Calculated properties

Crystal & Case & Method & Remark & Result \\
\hline
polar orthorhombic (space group No. 29) ZrO₂ with Ge on 6.25% of cation sites, the dopants arranged to fill adjacent cation planes normal to c in turn & stress-free Zr₃₀Ge₂O₆₄ cell, monodomain, 1 = long axis, 3 = polarization direction with fluorite as the nonpolar reference & DFT (r2SCAN) & not checked against measurements & C11 286 GPa; C22 365 GPa; C33 389 GPa; C23 133 GPa; C13 92 GPa; C12 116 GPa \\
layer-ordered wurtzite GaN with Sc on 25% of cation sites, all in every second (0001) cation layer & relaxed lattice, Ga₃₆Sc₁₂N₄₈ simulation cell, single ferroelectric domain & hybrid DFT (HSE06) & not checked against measurements & C11 309 GPa; C12 131 GPa; C13 114 GPa; C33 294 GPa; C44 78 GPa \\
Hf₀.₅Zr₀.₅O₂ (polar orthorhombic Pca2₁) doped with Ba on 6.25% of the cation sublattice and charge-balanced by vacancies on 3.12% of O sites & ε_biax = -2%, (001) film, one Hf₁₅Zr₁₅Ba₂O₆₂ SQS, monodomain, axes: 1 long, 3 along P (P = 0 in fluorite) & DFT-LDA & not checked against measurements & C11 417 GPa; C22 328 GPa; C33 358 GPa; C23 125 GPa; C13 139 GPa; C12 182 GPa \\
wurtzite-type AlN with calcium substituted on 16.7% and zirconium on 16.7% of the cation sites & unstressed single-domain crystal, disorder represented by a single Al₃₂Ca₈Zr₈N₄₈ quasirandom cell & DFT (PBEsol) & not checked against measurements & C11 253 GPa; C12 129 GPa; C13 114 GPa; C33 201 GPa; C44 75 GPa \\
polar orthorhombic ZrO₂ with both Ge substitution (6.25% of cation sites) and uncompensated O-site vacancies (1.56% of O sites) & no applied stress, random alloy modelled by one Zr₃₀Ge₂O₆₃ SQS, single-domain, axis convention: 1 the longest axis, 3 parallel to P on the fluorite-referenced branch & DFT (r2SCAN) & not checked against measurements & C11 309 GPa; C22 358 GPa; C33 352 GPa; C23 119 GPa; C13 89 GPa; C12 118 GPa \\
polar orthorhombic HfO₂ whose cation sites are 3.12% Y and 3.12% Gd, with 1.56% of the O sites vacant to compensate & no applied stress, random alloy modelled by one Hf₃₀YGdO₆₃ SQS, single-domain, axis convention: 1 the longest axis, 3 parallel to P on the fluorite-referenced branch & DFT (r2SCAN) & not checked against measurements & C11 364 GPa; C22 393 GPa; C33 391 GPa; C23 127 GPa; C13 109 GPa; C12 141 GPa \\
polar orthorhombic ZrO₂ (space group 29) with a cation-site Ti fraction of 6.25% & no applied stress, random alloy modelled by one Zr₃₀Ti₂O₆₄ SQS, single-domain, axis convention: 1 the longest axis, 3 parallel to P on the fluorite-referenced branch & DFT (r2SCAN) & not checked against measurements & C11 279 GPa; C22 364 GPa; C33 364 GPa; C23 109 GPa; C13 67 GPa; C12 95 GPa \\
wurtzite-type Al₀.₇₅Sc₀.₂₅N with zinc substituted on 4.17% and hafnium on 4.17% of the cation sites & unstressed single-domain crystal, disorder represented by a single Al₃₂Sc₁₂Hf₂Zn₂N₄₈ quasirandom cell & hybrid DFT (HSE06) & not checked against measurements & C11 317 GPa; C12 146 GPa; C13 131 GPa; C33 229 GPa; C44 101 GPa \\
wurtzite-type GaN with calcium substituted on 16.7% and niobium on 8.33% of the cation sites & unstressed single-domain crystal, disorder represented by a single Ga₃₆Ca₈Nb₄N₄₈ quasirandom cell & DFT-LDA & not checked against measurements & C11 264 GPa; C12 127 GPa; C13 111 GPa; C33 250 GPa; C44 65 GPa \\
wurtzite-type ZnO with sodium substituted on 25% and gallium on 25% of the cation sites & unstressed single-domain crystal, disorder represented by a single Zn₂₄Na₁₂Ga₁₂O₄₈ quasirandom cell & r²SCAN+rVV10 & not checked against measurements; the gap is narrow, which makes responses unsure & C11 153 GPa; C12 90 GPa; C13 85 GPa; C33 153 GPa; C44 33 GPa \\
polar orthorhombic Hf₀.₅Zr₀.₅O₂ whose cation sites are 3.12% La and 3.12% Gd, with 1.56% of the O sites vacant to compensate & no applied stress, random alloy modelled by one Hf₁₅Zr₁₅LaGdO₆₃ SQS, single-domain, axis convention: 1 the longest axis, 3 parallel to P on the fluorite-referenced branch & DFT (PBEsol) & not checked against measurements & C11 357 GPa; C22 357 GPa; C33 354 GPa; C23 119 GPa; C13 112 GPa; C12 141 GPa \\
ZrO₂ (polar orthorhombic Pca2₁) doped with Gd on 6.25% of the cation sublattice and charge-balanced by vacancies on 1.56% of O sites & ε_biax = -1%, (111) film, one Zr₃₀Gd₂O₆₃ SQS, monodomain, axes: 1 long, 3 along P (P = 0 in fluorite) & DFT (r2SCAN) & not checked against measurements & C11 355 GPa; C22 385 GPa; C33 392 GPa; C23 137 GPa; C13 120 GPa; C12 151 GPa \\
wurtzite AlN with Be on 16.7% of the cation sites and Hf on 16.7% of the cation sites & stress-free, one quasi-random Al32Be8Hf8N48 cell, single domain & DFT (r2SCAN) & not checked against measurements & C11 310 GPa; C12 135 GPa; C13 128 GPa; C33 268 GPa; C44 109 GPa \\
wurtzite GaN with 33.3% La on the cation sublattice & film orientation (0001), -2% biaxial strain, single quasi-random Ga₃₂La₁₆N₄₈ supercell, mono-domain & DFT-LDA & not checked against measurements & C11 199 GPa; C12 115 GPa; C13 103 GPa; C33 238 GPa; C44 36 GPa \\
polar orthorhombic ZrO₂ (space group 29) with a cation-site Ce fraction of 12.5% & ε_biax = 0%, (111) film, one Zr₂₈Ce₄O₆₄ SQS, monodomain, axes: 1 long, 3 along P (P = 0 in fluorite) & r²SCAN+rVV10 & not checked against measurements & C11 348 GPa; C22 377 GPa; C33 369 GPa; C23 133 GPa; C13 115 GPa; C12 142 GPa \\
wurtzite-type AlN with calcium substituted on 16.7% and vanadium on 8.33% of the cation sites & unstressed single-domain crystal, disorder represented by a single Al₃₆Ca₈V₄N₄₈ quasirandom cell & DFT (r2SCAN) & not checked against measurements & C11 289 GPa; C12 122 GPa; C13 110 GPa; C33 261 GPa; C44 83 GPa \\
polar orthorhombic HfO₂ (space group 29) with a cation-site Sn fraction of 6.25% & ε_biax = -2%, (001) film, one Hf₃₀Sn₂O₆₄ SQS, monodomain, axes: 1 long, 3 along P (P = 0 in fluorite) & DFT (PBEsol) & not checked against measurements & C11 449 GPa; C22 405 GPa; C33 418 GPa; C23 150 GPa; C13 139 GPa; C12 197 GPa \\
wurtzite GaN with 16.7% Lu on the cation sublattice & film orientation (0001), +3% biaxial strain, single quasi-random Ga₄₀Lu₈N₄₈ supercell, mono-domain & r²SCAN+rVV10 & not checked against measurements & C11 265 GPa; C12 104 GPa; C13 102 GPa; C33 246 GPa; C44 90 GPa \\
wurtzite Ga₀.₇₅Sc₀.₂₅N with 12.5% B on the cation sublattice & unstressed single-domain crystal, disorder represented by a single Ga₃₀Sc₁₂B₆N₄₈ quasirandom cell & DFT (r2SCAN) & not checked against measurements & C11 277 GPa; C12 133 GPa; C13 118 GPa; C33 250 GPa; C44 86 GPa \\
wurtzite ZnO with Cd on 25% of the cation sites & (0001) film at +1% biaxial strain, one quasi-random Zn36Cd12O48 cell, single domain & DFT-LDA & not checked against measurements; the gap is narrow, which makes responses unsure & C11 195 GPa; C12 127 GPa; C13 114 GPa; C33 181 GPa; C44 33 GPa \\
Hf₀.₅Zr₀.₅O₂ (polar orthorhombic Pca2₁) doped with Zn on 6.25% of the cation sublattice and charge-balanced by vacancies on 3.12% of O sites & no applied stress, random alloy modelled by one Hf₁₅Zr₁₅Zn₂O₆₂ SQS, single-domain, axis convention: 1 the longest axis, 3 parallel to P on the fluorite-referenced branch & DFT (r2SCAN) & not checked against measurements & C11 332 GPa; C22 374 GPa; C33 388 GPa; C23 128 GPa; C13 103 GPa; C12 131 GPa \\
Pca2₁ Hf₀.₅Zr₀.₅O₂ with La on 12.5% and Ta on 12.5% of the cation sites & no applied stress, random alloy modelled by one Hf₁₂Zr₁₂La₄Ta₄O₆₄ SQS, single-domain, axis convention: 1 the longest axis, 3 parallel to P on the fluorite-referenced branch & DFT (PBEsol) & not checked against measurements; the polar phase is strongly distorted & C11 184 GPa; C22 328 GPa; C33 318 GPa; C23 118 GPa; C13 65 GPa; C12 83 GPa \\
Y-substituted polar orthorhombic ZrO₂ with Y on 6.25% of cation sites, having compensating vacancies on 1.56% and uncompensated vacancies on 1.56% of its O sites & no applied stress, random alloy modelled by one Zr₃₀Y₂O₆₂ SQS, single-domain, axis convention: 1 the longest axis, 3 parallel to P on the fluorite-referenced branch & DFT (PBEsol) & not checked against measurements & C11 339 GPa; C22 355 GPa; C33 348 GPa; C23 123 GPa; C13 114 GPa; C12 142 GPa \\
wurtzite Al₀.₇₅Sc₀.₂₅N with Ca on 4.17% of the cation sites and O on 4.17% of the anion sites & unstressed single-domain crystal, disorder represented by a single Al₃₄Sc₁₂Ca₂N₄₆O₂ quasirandom cell & DFT (r2SCAN) & not checked against measurements & C11 311 GPa; C12 142 GPa; C13 123 GPa; C33 237 GPa; C44 100 GPa \\